Relaxed structures from a DFT study of these cases:
- a regular As-As bond with added NH near the interface of Al2O3 on As-terminated GaAs(001)
- a regular As-As bond near the interface of Al2O3 on As-terminated GaAs(001)

They can include metastable forms and reference structures, such as a clean host or a free molecule. Learned potentials proposed many of the starting structures, and made any amorphous part.

A periodic cell (Al56As56Ga48H5NO78, charge +1, net moment 1 μB), relaxed in HSE06:
244
Lattice="11.3358 0 0 0 11.3358 0 -0.0883 -0.3394 31.3893" pbc="T T T"
As 9.621 3.459 0.026
As 3.622 3.506 0.267
As 1.099 6.495 0.258
As 7.561 7.331 0.302
As 0.865 0.399 0.383
H 0.037 5.443 0.532
As 10.341 10.032 0.556
As 4.863 10.155 0.744
As 6.562 0.578 0.919
Ga 8.585 5.286 1.364
Ga 11.169 2.527 1.601
Ga 5.385 2.677 1.739
Ga 2.708 5.269 1.676
Ga 0.039 8.065 1.784
Ga 5.905 8.173 1.863
Ga 2.759 11.019 1.874
Ga 8.58 10.939 2.069
As 7.081 3.977 2.975
As 4.24 6.738 3.024
As 1.32 3.85 3.136
As 9.841 6.678 3.097
As 1.442 9.48 3.227
As 4.129 1.165 3.267
As 9.944 1.167 3.273
As 7.146 9.537 3.437
Ga 8.413 2.576 4.542
Ga 5.654 5.326 4.463
Ga 11.272 5.296 4.53
Ga 2.872 8.069 4.586
Ga 0.005 10.971 4.598
Ga 5.607 11.037 4.635
Ga 2.712 2.542 4.658
Ga 8.552 8.039 4.691
As 7.055 1.122 5.994
As 9.854 3.926 6.001
As 4.229 3.953 5.967
As 1.399 6.682 5.97
As 7.027 6.679 6.018
As 9.941 9.548 6.024
As 4.216 9.557 6.008
As 1.37 1.055 6.052
Ga 5.625 2.527 7.388
Ga 11.263 2.483 7.411
Ga 2.812 5.318 7.419
Ga 8.454 5.303 7.439
Ga 0.026 8.127 7.397
Ga 5.639 8.146 7.409
Ga 2.809 10.976 7.431
Ga 8.482 10.995 7.379
As 4.23 1.094 8.811
As 9.87 1.064 8.843
As 1.376 3.892 8.822
As 4.22 6.741 8.847
As 9.905 6.739 8.804
As 1.405 9.543 8.837
As 7.059 9.581 8.804
As 7.038 3.893 8.851
Ga 2.804 2.487 10.233
Ga 11.293 5.314 10.228
Ga 8.48 8.151 10.193
Ga -0.029 10.958 10.213
Ga 5.66 11.026 10.209
Ga 8.452 2.481 10.255
Ga 5.641 5.326 10.252
Ga 2.805 8.145 10.265
As 1.391 1.037 11.618
As 7.101 6.732 11.647
As 9.872 9.548 11.633
As 4.242 9.611 11.622
As 7.058 1.066 11.697
As 4.218 3.917 11.669
As 9.84 3.938 11.657
As 1.377 6.711 11.669
Ga 11.274 2.466 12.952
Ga 11.225 8.083 13.038
Ga 5.693 8.206 12.965
Ga 5.654 2.529 13.085
Ga 2.803 5.322 13.101
Ga 2.81 10.976 13.052
Ga 8.517 10.978 13.073
Ga 8.439 5.319 13.16
As 9.88 1.132 14.445
As 1.361 3.796 14.383
As 4.329 6.826 14.412
As 1.313 9.531 14.372
As 4.186 1.126 14.498
As 7.099 9.508 14.509
As 7.002 3.923 14.614
As 9.897 6.703 14.604
Ga 5.974 -0.016 15.621
Ga 2.814 8.184 15.729
Ga 0.093 11.137 15.774
Ga 11.235 5.047 15.882
Ga 2.765 2.549 15.973
Ga 8.527 2.524 15.984
Ga 5.49 5.344 15.992
Ga 8.478 8.12 16.058
As 1.952 6.094 16.911
As 9.85 9.847 17.092
As 1.638 0.831 17.369
As 3.694 4.396 17.385
As 7.09 1.036 17.453
As 10.121 3.592 17.466
As 7.047 6.671 17.527
As 2.942 10.047 17.495
H 5.999 2.105 17.58
H 1.09 8.57 17.766
H 1.598 6.456 18.328
N 1.526 9.258 18.365
Al 8.716 5.199 18.624
Al 10.039 9.911 19.485
Al 4.248 10.333 19.613
O 9.732 6.113 19.725
Al 6.385 7.43 19.755
O 10.802 8.38 19.978
O 5.041 8.752 20.005
O 5.389 0.34 20.106
O 8.397 10.206 20.054
O 8.2 4.324 20.164
Al 1.218 9.109 20.192
O 2.726 2.023 20.318
O 2.256 7.422 20.309
O 2.679 10.526 20.384
O 0.035 10.737 20.449
Al 7.276 0.118 20.465
O 5.483 3.266 20.461
O 5.146 6.274 20.484
Al 1.483 0.61 20.561
O 8.234 1.608 20.595
Al 4.441 1.818 20.632
O 0.264 2.005 20.683
O 0.364 4.656 20.682
Al 3.942 7.555 20.736
O 7.729 7.793 20.821
Al 7.249 3.085 20.869
O 2.858 4.68 20.883
Al 1.57 5.909 20.904
Al 9.585 7.449 20.937
Al 1.54 3.292 21.022
Al 9.892 4.779 20.977
Al 4.607 4.717 21.195
Al 9.99 1.671 21.338
Al 7.859 9.181 22.006
O 9.67 3.281 22.099
O 1.077 9.084 22.052
O 9.717 6.079 22.207
O 9.595 8.921 22.183
O 7.229 10.879 22.201
O 1.75 0.677 22.388
O 4.41 1.689 22.388
Al 10.958 10.131 22.361
O 10.124 0.405 22.534
O 3.775 7.749 22.465
O 7.01 2.898 22.636
O 1.319 6.399 22.594
O 4.873 4.539 22.901
O 1.484 3.484 22.963
Al 2.058 7.986 22.973
O 4.176 10.265 23.031
Al 3.394 0.391 23.068
O 6.663 8.497 23.233
Al 4.924 8.806 23.339
Al 5.453 2.597 23.496
Al 8.568 3.062 23.466
Al 1.375 1.853 23.671
Al 7.535 0.228 23.833
Al 1.313 5.096 23.783
Al 9.531 5.94 23.939
O 11.225 10.325 24.178
O 8.655 1.551 24.278
O 6.029 0.943 24.41
O 8.484 4.515 24.399
Al 10.077 0.403 24.545
O 8.746 7.396 24.491
O 2.778 1.156 24.553
Al 4.606 5.056 24.639
O 2.779 5.593 24.647
O 2.066 8.518 24.647
O 8.674 10.408 24.6
O -0.028 1.809 24.665
O 11.088 5.379 24.699
Al 6.727 7.658 24.888
O 4.949 3.319 24.987
O 4.923 8.236 24.999
O 6.284 5.93 25.07
Al 9.122 8.883 25.377
Al 0.782 9.523 25.403
Al 3.464 9.013 25.833
Al 7.498 4.888 25.874
Al 5.608 0.365 26.038
O 4.25 10.595 25.998
Al 2.864 0.542 26.228
O 7.575 8.523 26.298
O 10.739 8.749 26.304
Al 2.745 6.02 26.427
O 1.917 10.337 26.409
O 10.317 0.492 26.525
Al -0.021 1.973 26.451
O 4.167 5.037 26.535
Al 10.818 5.12 26.535
O 8.985 5.616 26.634
O 1.715 1.868 26.846
Al 4.737 3.381 26.761
O 4.468 1.516 26.874
O 6.993 0.057 26.952
O 10.61 3.462 27.006
O 6.559 3.822 26.99
O 1.145 5.598 26.989
O 3.145 7.685 26.983
Al 7.716 8.398 28.02
Al 11.122 8.677 28.122
Al 10.335 0.298 28.292
O 3.757 3.146 28.446
Al 8.829 5.652 28.41
O 7.419 6.733 28.505
Al 1.747 2.36 28.586
O 9.412 8.598 28.634
Al 6.947 0.13 28.665
O 11.215 1.757 28.722
O 10.552 5.512 28.658
O 1.041 7.615 28.706
O 0.199 10.329 28.683
Al 4.454 1.393 28.774
Al 6.811 3.569 28.762
Al 2.955 7.709 28.776
O 8.473 4.029 28.908
Al 1.049 5.733 28.919
O 5.149 -0.243 29.015
O 6.239 1.927 29.018
O 8.808 0.007 29.132
O 2.671 0.882 29.084
Al 10.556 3.526 29.059
O 2.913 5.898 29.087
O 1.069 3.887 29.161
O 7.115 9.532 29.245
O 4.839 7.789 29.304
O 5.661 4.859 29.423
O 2.944 9.426 29.393
Al 3.904 4.489 29.644
Al 1.754 10.742 29.564
Al 4.758 9.543 29.746
Al 6.103 6.571 29.75
Al 8.805 9.723 29.971
H 6.849 0.416 30.856

A periodic cell (Al56As56Ga48H5NO78), relaxed in HSE06:
244
Lattice="11.3358 0 0 0 11.3358 0 -0.0883 -0.3394 31.3893" pbc="T T T"
As 9.629 3.466 0.04
As 3.638 3.515 0.26
As 1.122 6.505 0.258
As 7.561 7.333 0.287
As 0.875 0.395 0.381
H 0.062 5.453 0.536
As 10.344 10.03 0.542
As 4.877 10.153 0.735
As 6.578 0.579 0.909
Ga 8.602 5.297 1.384
Ga 11.188 2.535 1.615
Ga 5.408 2.686 1.739
Ga 2.733 5.276 1.685
Ga 0.062 8.071 1.793
Ga 5.925 8.179 1.874
Ga 2.78 11.021 1.88
Ga 8.602 10.945 2.074
As 7.109 3.976 2.991
As 4.271 6.737 3.045
As 1.353 3.853 3.15
As 9.872 6.683 3.112
As 1.471 9.481 3.24
As 4.162 1.168 3.271
As 9.975 1.164 3.287
As 7.177 9.54 3.447
Ga 5.692 5.327 4.496
Ga 8.452 2.578 4.573
Ga 11.311 5.301 4.557
Ga 2.908 8.074 4.616
Ga 0.045 10.975 4.628
Ga 2.757 2.547 4.681
Ga 8.591 8.047 4.716
Ga 5.645 11.044 4.658
As 7.1 1.119 6.026
As 4.279 3.948 6
As 9.903 3.927 6.029
As 1.444 6.68 6.004
As 7.078 6.68 6.045
As 4.263 9.562 6.034
As 1.425 1.055 6.076
As 9.992 9.543 6.056
Ga -0.009 2.487 7.448
Ga 5.678 2.524 7.443
Ga 5.699 8.156 7.446
Ga 8.537 10.991 7.423
Ga 2.871 5.32 7.465
Ga 8.511 5.309 7.483
Ga 0.079 8.126 7.454
Ga 2.863 10.979 7.48
As 4.293 1.081 8.869
As 9.945 1.055 8.872
As 1.443 3.884 8.866
As 7.104 3.895 8.894
As 9.959 6.737 8.864
As 4.286 6.755 8.879
As 1.472 9.537 8.891
As 7.129 9.573 8.854
Ga 2.869 2.479 10.304
Ga 8.534 2.472 10.292
Ga 0.04 5.32 10.285
Ga 5.714 5.349 10.296
Ga 8.542 8.149 10.287
Ga 2.896 8.157 10.341
Ga 0.032 10.948 10.277
Ga 5.732 11.008 10.281
As 1.472 0.992 11.69
As 7.16 1.056 11.735
As 4.289 3.947 11.689
As 9.933 3.916 11.696
As 1.468 6.709 11.721
As 7.156 6.735 11.738
As 4.372 9.572 11.721
As 9.944 9.551 11.725
Ga 0.014 2.436 13.014
Ga 5.771 2.58 13.063
Ga 0.017 8.102 13.115
Ga 2.958 10.969 13.141
Ga 8.534 5.303 13.198
Ga 2.953 5.382 13.188
Ga 5.736 8.119 13.187
Ga 8.556 10.955 13.19
As 4.359 1.191 14.443
As 1.469 3.787 14.388
As 9.932 1.137 14.54
As 1.458 9.516 14.486
As 7.09 3.929 14.648
As 10.015 6.679 14.629
As 4.184 6.96 14.626
As 7.18 9.534 14.685
Ga 0.278 -0.118 15.748
Ga 2.922 2.543 15.925
Ga 0.011 5.005 15.887
Ga 5.526 5.411 15.901
Ga 5.745 11.152 15.883
Ga 8.555 2.516 16.081
Ga 8.694 8.129 16.128
Ga 2.25 8.472 16.587
As 2.063 5.971 17.062
As 10.462 9.637 17.233
As 3.749 10.355 17.162
As 1.926 0.763 17.363
As 3.876 4.327 17.394
As 7.085 1.064 17.525
As 10.177 3.62 17.504
As 7.098 6.705 17.505
H 6.039 2.162 17.703
N 0.755 8.793 17.962
H 0.411 7.844 18.112
H 1.479 5.89 18.475
Al 8.711 5.209 18.603
Al 9.891 9.918 19.516
Al 4.188 10.331 19.509
O 9.706 6.117 19.735
Al 6.331 7.435 19.701
O 4.992 8.765 19.968
O 8.249 10.17 20.034
O 5.287 0.342 20.121
O 8.178 4.321 20.143
O 10.643 8.393 20.052
Al 1.064 9.085 20.061
O 2.511 10.38 20.129
O 2.164 7.472 20.177
O 2.683 2.004 20.288
Al 7.179 0.161 20.365
O 5.446 3.281 20.445
O 5.065 6.293 20.423
O -0.037 10.727 20.356
Al 1.436 0.577 20.46
O 8.204 1.609 20.596
Al 4.396 1.84 20.599
O 0.226 1.981 20.645
Al 3.861 7.585 20.649
O 0.316 4.636 20.657
Al 7.213 3.09 20.834
O 2.808 4.687 20.821
Al 1.512 5.914 20.786
O 7.644 7.77 20.821
Al 1.498 3.279 20.971
Al 9.854 4.766 20.956
Al 9.469 7.422 20.97
Al 4.556 4.739 21.146
Al 9.951 1.671 21.308
Al 7.766 9.224 21.93
O 0.997 9.077 21.979
O 9.652 3.276 22.088
O 7.162 10.921 22.149
O 9.651 6.056 22.206
O 9.486 8.935 22.201
O 1.746 0.632 22.306
Al 10.889 10.097 22.331
O 4.364 1.722 22.364
O 3.696 7.757 22.383
O 10.103 0.391 22.491
O 1.284 6.393 22.501
O 6.974 2.927 22.609
O 1.448 3.462 22.908
O 4.822 4.563 22.861
Al 1.986 7.992 22.901
O 4.125 10.262 22.948
Al 3.379 0.402 23.033
O 6.605 8.523 23.199
Al 4.859 8.796 23.27
Al 8.531 3.068 23.436
Al 5.416 2.627 23.456
Al 1.327 1.817 23.583
Al 1.277 5.092 23.701
Al 7.482 0.236 23.78
Al 9.485 5.934 23.932
O 11.167 10.303 24.146
O 8.618 1.548 24.231
O 5.985 0.955 24.378
O 8.448 4.507 24.393
Al 10.028 0.393 24.5
O 2.72 1.145 24.505
O 8.697 7.391 24.478
O -0.06 1.784 24.606
Al 4.561 5.068 24.599
O 2.725 5.593 24.598
O 2.009 8.506 24.588
O 8.619 10.423 24.578
O 11.061 5.375 24.654
Al 6.675 7.673 24.845
O 4.852 8.225 24.935
O 4.918 3.335 24.954
O 6.246 5.941 25.044
Al 9.073 8.891 25.339
Al 0.736 9.508 25.363
Al 3.412 9.016 25.782
Al 7.46 4.902 25.855
O 4.217 10.595 25.945
Al 5.575 0.369 26.005
Al 2.828 0.537 26.182
O 7.525 8.53 26.271
O 10.695 8.75 26.278
Al -0.049 1.97 26.384
Al 2.695 6.029 26.376
O 1.889 10.32 26.353
O 10.287 0.499 26.5
O 4.117 5.046 26.491
Al 10.794 5.107 26.487
O 8.967 5.611 26.617
Al 4.7 3.392 26.73
O 4.427 1.517 26.836
O 1.674 1.847 26.82
O 6.952 0.062 26.93
O 3.102 7.691 26.944
O 10.597 3.453 26.965
O 6.521 3.836 26.969
O 1.103 5.608 26.963
Al 7.691 8.399 27.993
Al 11.095 8.684 28.096
Al 10.31 0.306 28.269
O 3.75 3.154 28.415
Al 8.811 5.643 28.395
O 7.403 6.733 28.485
Al 6.918 0.131 28.644
Al 1.69 2.343 28.56
O 9.387 8.602 28.611
Al 4.426 1.398 28.742
O 11.182 1.762 28.729
Al 6.78 3.571 28.739
O 10.527 5.494 28.669
O 1.011 7.617 28.681
Al 2.932 7.709 28.744
O 0.182 10.337 28.655
O 8.446 4.019 28.889
Al 1.025 5.733 28.895
O 5.119 -0.24 28.997
O 6.214 1.927 28.99
O 8.784 0.003 29.107
O 2.642 0.887 29.062
Al 10.535 3.531 29.071
O 1.054 3.886 29.136
O 2.889 5.901 29.058
O 7.089 9.532 29.222
O 4.82 7.789 29.279
O 5.64 4.867 29.403
O 2.924 9.425 29.372
Al 3.882 4.492 29.621
Al 1.734 10.741 29.555
Al 6.089 6.575 29.738
Al 4.74 9.542 29.732
Al 8.782 9.721 29.957
H 6.871 0.404 30.843

A periodic cell (Al56As56Ga48H5NO78), relaxed in HSE06:
244
Lattice="11.3358 0 0 0 11.3358 0 -0.0883 -0.3394 31.3893" pbc="T T T"
As 9.63 3.473 0.048
As 3.637 3.512 0.27
As 1.125 6.507 0.261
As 7.572 7.35 0.277
As 0.88 0.404 0.382
As 10.352 10.037 0.543
H 0.069 5.458 0.562
As 4.888 10.165 0.736
As 6.592 0.589 0.905
Ga 8.62 5.318 1.378
Ga 11.205 2.55 1.609
Ga 5.425 2.699 1.729
Ga 2.749 5.289 1.681
Ga 0.078 8.089 1.787
Ga 5.945 8.199 1.87
Ga 2.795 11.04 1.872
Ga 8.618 10.961 2.07
As 7.126 3.995 2.978
As 4.293 6.754 3.032
As 1.37 3.869 3.145
As 9.892 6.701 3.105
As 1.493 9.497 3.229
As 4.181 1.185 3.263
As 9.995 1.181 3.279
As 7.198 9.558 3.443
Ga -0.002 5.323 4.545
Ga 5.716 5.348 4.48
Ga 8.476 2.603 4.555
Ga 2.937 8.097 4.598
Ga 0.071 10.994 4.613
Ga 5.668 11.068 4.645
Ga 2.782 2.569 4.669
Ga 8.618 8.069 4.706
As 7.127 1.145 6.008
As 9.927 3.948 6.013
As 4.306 3.972 5.984
As 1.474 6.705 5.983
As 7.104 6.7 6.029
As 4.29 9.584 6.018
As 10.023 9.566 6.041
As 1.452 1.074 6.06
Ga 0.021 2.51 7.424
Ga 5.713 2.555 7.42
Ga 2.901 5.35 7.439
Ga 0.12 8.154 7.432
Ga 5.733 8.185 7.423
Ga 8.57 11.021 7.398
Ga 8.541 5.333 7.464
Ga 2.895 11.004 7.462
As 4.332 1.11 8.841
As 9.977 1.082 8.848
As 1.475 3.914 8.834
As 10.001 6.76 8.833
As 7.166 9.602 8.826
As 7.137 3.922 8.878
As 4.321 6.781 8.851
As 1.509 9.565 8.876
Ga 8.598 8.185 10.243
Ga 2.909 2.518 10.262
Ga 8.573 2.5 10.27
Ga 0.068 5.335 10.256
Ga 5.751 5.388 10.271
Ga 2.944 8.184 10.313
Ga 0.068 10.982 10.254
Ga 5.78 11.049 10.25
As 1.504 1.054 11.643
As 7.207 1.085 11.715
As 9.963 3.943 11.679
As 4.337 3.97 11.659
As 1.498 6.737 11.677
As 7.22 6.77 11.692
As 4.408 9.624 11.683
As 9.981 9.584 11.696
Ga 0.05 2.469 13
Ga 5.818 2.603 13.046
Ga 2.925 5.352 13.119
Ga 0.048 8.122 13.075
Ga 5.888 8.258 13.098
Ga 2.977 11.034 13.081
Ga 8.574 5.34 13.182
Ga 8.61 10.992 13.177
As 4.405 1.214 14.408
As 1.484 3.814 14.398
As 4.437 6.854 14.432
As 1.508 9.55 14.399
As 10.014 1.136 14.53
As 7.148 3.942 14.629
As 10.049 6.71 14.604
As 7.257 9.584 14.698
Ga 0.309 -0.167 15.785
Ga 2.978 8.22 15.839
Ga 5.798 -0.13 15.88
Ga 2.966 2.553 15.892
Ga 0.038 5.073 15.904
Ga 5.615 5.37 15.979
Ga 8.624 2.523 16.061
Ga 8.782 8.154 16.154
As 2.092 6.115 16.936
As 3.826 10.279 17.089
As 2.029 0.728 17.302
As 10.515 9.63 17.32
As 3.827 4.391 17.36
As 7.139 1.11 17.506
As 10.216 3.654 17.494
As 7.127 6.729 17.517
H 1.493 9.323 17.575
H 6.097 2.218 17.657
N 0.735 8.957 18.138
H 1.723 6.423 18.351
Al 8.713 5.196 18.616
Al 4.141 10.291 19.485
Al 9.828 9.924 19.557
Al 6.293 7.41 19.717
O 9.675 6.091 19.775
O 4.944 8.73 19.969
Al 0.981 9.018 20.034
O 5.253 0.309 20.103
O 8.161 4.275 20.133
O 10.548 8.395 20.085
O 8.172 10.136 20.067
O 2.483 10.373 20.137
O 2.125 7.412 20.218
O 2.645 1.967 20.309
Al 7.124 0.132 20.422
O 5.032 6.26 20.432
O 11.212 10.736 20.445
Al 1.401 0.529 20.521
O 5.413 3.246 20.451
O 8.166 1.57 20.617
Al 4.36 1.802 20.607
O 0.199 1.953 20.673
O 0.288 4.607 20.675
Al 3.822 7.55 20.666
Al 7.185 3.061 20.839
O 2.777 4.65 20.841
Al 1.48 5.877 20.847
O 7.595 7.736 20.85
Al 1.467 3.246 20.989
Al 9.825 4.738 20.981
Al 9.419 7.398 21.001
Al 4.526 4.705 21.157
Al 9.922 1.632 21.331
O 0.951 9.043 21.977
Al 7.72 9.199 21.951
O 9.618 3.244 22.101
O 9.618 6.025 22.234
O 9.431 8.913 22.247
O 7.111 10.898 22.19
O 1.718 0.606 22.348
Al 10.843 10.075 22.336
O 4.345 1.686 22.373
O 3.665 7.731 22.4
O 10.047 0.376 22.541
O 1.249 6.366 22.546
O 6.944 2.904 22.616
O 1.421 3.44 22.935
O 4.794 4.532 22.873
Al 1.949 7.979 22.909
O 4.084 10.231 22.995
Al 3.357 0.38 23.062
O 6.569 8.495 23.22
Al 4.824 8.764 23.293
Al 5.386 2.607 23.466
Al 8.499 3.043 23.451
Al 1.304 1.799 23.616
Al 1.25 5.064 23.739
Al 7.453 0.219 23.814
Al 9.458 5.908 23.959
O 11.134 10.279 24.159
O 8.58 1.537 24.272
O 5.95 0.936 24.399
O 8.419 4.481 24.409
Al 9.997 0.375 24.514
O 2.706 1.136 24.532
O 8.668 7.364 24.502
O 11.249 1.764 24.632
Al 4.539 5.047 24.614
O 2.706 5.564 24.622
O 1.982 8.487 24.6
O 8.587 10.408 24.608
O 11.033 5.346 24.684
Al 6.649 7.651 24.864
O 4.897 3.316 24.969
O 4.823 8.198 24.959
O 6.22 5.918 25.057
Al 9.05 8.872 25.348
Al 0.708 9.489 25.372
Al 3.384 8.998 25.795
Al 7.435 4.878 25.868
Al 5.549 0.35 26.026
O 4.193 10.575 25.978
Al 2.805 0.518 26.204
O 7.499 8.514 26.284
O 10.671 8.729 26.294
Al -0.075 1.947 26.408
Al 2.68 6.01 26.396
O 1.861 10.303 26.364
O 10.262 0.479 26.526
O 4.102 5.029 26.512
Al 10.772 5.088 26.515
O 8.942 5.585 26.63
Al 4.681 3.374 26.743
O 1.65 1.83 26.839
O 6.933 0.05 26.945
O 4.406 1.501 26.855
O 10.577 3.432 26.997
O 6.5 3.816 26.986
O 1.087 5.586 26.979
O 3.078 7.675 26.96
Al 7.671 8.385 28.002
Al 11.074 8.668 28.108
Al 10.29 0.285 28.293
O 3.733 3.14 28.43
Al 8.789 5.628 28.407
O 7.383 6.718 28.491
Al 1.671 2.326 28.577
O 9.365 8.586 28.627
Al 6.902 0.118 28.657
O 10.509 5.483 28.671
O 0.991 7.602 28.695
O 0.166 10.317 28.672
Al 4.409 1.386 28.755
O 11.165 1.741 28.754
Al 6.761 3.558 28.754
Al 2.913 7.696 28.757
O 8.425 4.007 28.91
Al 1.008 5.719 28.904
O 5.104 -0.251 29.009
O 6.197 1.914 29.008
O 8.762 -0.02 29.129
O 2.628 0.873 29.074
Al 10.52 3.514 29.073
O 2.872 5.887 29.067
O 1.037 3.871 29.151
O 7.062 9.513 29.233
O 4.802 7.771 29.294
O 5.626 4.857 29.422
O 2.913 9.41 29.386
Al 3.867 4.482 29.627
Al 1.721 10.725 29.56
Al 6.076 6.565 29.746
Al 4.735 9.527 29.735
Al 8.755 9.693 29.978
H 6.881 0.411 30.84

A periodic cell (Al56As56Ga48H5NO78, charge -1, net moment 1 μB), relaxed in HSE06:
244
Lattice="11.3358 0 0 0 11.3358 0 -0.0883 -0.3394 31.3893" pbc="T T T"
As 9.639 3.441 0.022
As 3.65 3.521 0.232
As 1.149 6.51 0.258
As 7.553 7.293 0.28
As 0.897 0.376 0.363
H 0.084 5.453 0.505
As 10.352 10.015 0.534
As 4.877 10.124 0.723
As 6.574 0.554 0.908
Ga 8.602 5.264 1.355
Ga 11.203 2.495 1.577
Ga 5.402 2.666 1.715
Ga 2.739 5.256 1.671
Ga 0.062 8.057 1.783
Ga 5.928 8.15 1.854
Ga 2.783 10.997 1.863
Ga 8.606 10.919 2.058
As 7.11 3.946 2.972
As 4.276 6.711 3.03
As 1.355 3.822 3.125
As 9.871 6.654 3.092
As 1.476 9.46 3.231
As 4.16 1.143 3.257
As 9.979 1.143 3.264
As 7.18 9.511 3.429
Ga 8.452 2.546 4.543
Ga 5.694 5.297 4.471
Ga 11.311 5.268 4.526
Ga 2.912 8.044 4.591
Ga 0.04 10.952 4.603
Ga 5.645 11.012 4.634
Ga 2.75 2.52 4.659
Ga 8.592 8.016 4.693
As 7.104 1.085 5.998
As 4.277 3.917 5.975
As 9.903 3.891 6.002
As 1.449 6.645 5.973
As 7.077 6.646 6.023
As 4.269 9.52 6.014
As 9.992 9.516 6.032
As 1.415 1.027 6.057
Ga 5.678 2.487 7.404
Ga 11.313 2.453 7.433
Ga 2.869 5.287 7.437
Ga 8.508 5.266 7.449
Ga 0.089 8.095 7.411
Ga 5.702 8.112 7.433
Ga 2.855 10.938 7.437
Ga 8.532 10.958 7.399
As 4.291 1.034 8.811
As 1.44 3.855 8.838
As 9.968 6.701 8.804
As 7.13 9.538 8.834
As 9.929 1.018 8.861
As 7.101 3.849 8.861
As 4.29 6.699 8.868
As 1.477 9.499 8.858
Ga 2.871 2.426 10.241
Ga 0.028 5.296 10.245
Ga 8.571 8.106 10.232
Ga 0.029 10.903 10.246
Ga 5.71 10.973 10.245
Ga 8.502 2.426 10.285
Ga 5.714 5.276 10.286
Ga 2.909 8.125 10.308
As 1.479 0.961 11.628
As 9.914 3.897 11.645
As 7.102 1.01 11.723
As 4.304 3.824 11.668
As 1.454 6.7 11.675
As 7.182 6.693 11.669
As 9.956 9.495 11.691
As 4.359 9.551 11.704
Ga 0.013 2.411 12.925
Ga 2.89 5.264 13.044
Ga 0.051 8.098 13.132
Ga 5.851 8.156 13.098
Ga 2.913 10.944 13.126
Ga 8.51 10.875 13.114
Ga 5.696 2.437 13.171
Ga 8.529 5.273 13.171
As 1.463 3.742 14.314
As 9.908 1.074 14.357
As 4.399 6.701 14.37
As 1.495 9.505 14.529
As 4.308 0.997 14.6
As 7.078 3.895 14.611
As 10.018 6.647 14.6
As 7.224 9.475 14.687
Ga 0.149 -0.108 15.732
Ga 0.045 4.993 15.83
Ga 8.509 2.358 15.917
Ga 2.869 2.523 15.915
Ga 3.088 8.1 15.856
Ga 5.603 5.341 16.021
Ga 5.701 10.893 16.078
Ga 8.716 8.04 16.17
As 2.069 5.989 16.904
As 1.293 1.294 17.338
As 10.034 3.644 17.322
As 10.378 9.714 17.299
As 7.188 0.952 17.429
As 3.813 4.3 17.369
As 4.321 9.354 17.522
H 6.157 2.06 17.615
As 7.092 6.716 17.581
H 1.011 8.297 17.711
N 0.777 9.219 18.065
Al 2.23 10.482 18.083
H 1.665 6.291 18.324
Al 8.601 5.128 18.713
Al 9.748 9.95 19.61
O 9.658 6.031 19.759
Al 6.274 7.6 19.853
O 2.155 10.524 19.895
O 10.55 8.394 20.007
O 2.06 7.595 20.134
Al 0.899 9.111 20.12
O 8.082 10.113 20.089
O 8.137 4.154 20.159
O 4.853 6.511 20.161
O 5.952 1.324 20.308
O 2.703 2.079 20.343
Al 3.809 7.94 20.535
O 11.026 10.843 20.504
Al 7.303 0.251 20.592
Al 1.381 0.677 20.556
O 8.441 1.584 20.626
O 5.329 3.659 20.592
O 0.262 2.081 20.706
Al 4.427 2.132 20.7
Al 7.031 2.889 20.748
O 0.318 4.711 20.677
Al 1.495 6.03 20.848
O 7.71 7.668 20.839
O 5.33 8.872 20.78
O 2.771 4.809 20.879
Al 1.535 3.389 21.009
Al 9.838 4.712 21.007
Al 9.467 7.377 20.983
Al 4.512 5.099 21.2
Al 10.027 1.68 21.39
Al 7.73 9.208 21.86
O 0.924 9.162 21.99
O 9.711 3.293 22.182
O 9.661 6.04 22.218
O 9.462 8.973 22.191
O 1.729 0.643 22.349
O 3.533 7.862 22.282
O 7.239 10.94 22.273
O 4.33 1.737 22.439
Al 10.81 10.165 22.394
O 6.937 2.819 22.615
O 1.206 6.487 22.556
O 10.126 0.485 22.666
O 1.475 3.503 22.939
O 4.841 5.296 22.857
Al 1.929 8.091 22.929
Al 4.952 8.784 22.899
Al 3.357 0.379 23.051
O 4.134 10.261 23.128
O 6.706 8.533 23.189
Al 8.497 3.049 23.43
Al 1.346 1.862 23.628
Al 5.522 2.323 23.577
Al 1.28 5.139 23.708
Al 7.556 0.19 23.899
Al 9.491 5.909 23.931
O 11.16 10.316 24.202
O 8.591 1.583 24.346
O 8.441 4.496 24.399
O 5.998 0.828 24.476
O 2.731 1.148 24.535
O 8.76 7.375 24.495
Al 10.058 0.447 24.589
Al 4.618 5.211 24.563
O 2.682 5.634 24.639
O 2.018 8.62 24.625
O -0.022 1.835 24.683
O 11.059 5.35 24.665
O 4.891 8.134 24.707
O 8.683 10.438 24.698
O 4.956 3.407 24.802
Al 6.696 7.673 24.781
O 6.304 5.974 25.157
Al 9.113 8.868 25.355
Al 0.75 9.592 25.439
Al 3.571 8.867 25.594
Al 7.496 4.899 25.872
O 4.118 10.494 26.044
Al 5.517 0.218 26.071
Al 2.769 0.551 26.213
O 7.531 8.518 26.255
O 10.719 8.746 26.311
Al 2.689 5.99 26.391
Al -0.011 2.005 26.452
O 4.124 5.015 26.468
Al 10.801 5.098 26.459
O 1.655 10.562 26.5
O 10.274 0.571 26.56
Al 4.728 3.37 26.609
O 9.008 5.597 26.653
O 4.444 1.496 26.8
O 1.724 1.978 26.83
O 6.528 3.786 26.929
O 3.149 7.676 26.881
O 6.921 -0.043 26.964
O 1.082 5.615 26.995
O 10.614 3.479 27.055
Al 7.691 8.402 27.973
Al 11.096 8.692 28.101
Al 10.325 0.336 28.308
O 3.752 3.138 28.398
Al 8.833 5.645 28.429
O 7.42 6.738 28.488
Al 1.771 2.394 28.57
O 9.387 8.592 28.615
Al 6.929 0.12 28.667
Al 4.444 1.401 28.717
Al 6.769 3.569 28.702
O 1.034 7.637 28.669
Al 2.95 7.728 28.679
O 0.133 10.329 28.733
O 11.245 1.769 28.763
O 10.531 5.501 28.796
O 8.413 4.037 28.913
Al 1.027 5.758 28.902
O 5.128 -0.234 29.017
O 2.667 0.89 29.046
O 6.226 1.919 28.98
O 2.902 5.918 29.014
O 8.787 0.016 29.131
Al 10.596 3.548 29.077
O 1.104 3.913 29.177
O 4.834 7.794 29.25
O 7.103 9.522 29.238
O 2.935 9.429 29.344
O 5.633 4.87 29.366
Al 1.743 10.748 29.489
Al 3.883 4.5 29.568
Al 6.094 6.57 29.705
Al 4.741 9.539 29.712
Al 8.801 9.717 29.939
H 6.869 0.392 30.847
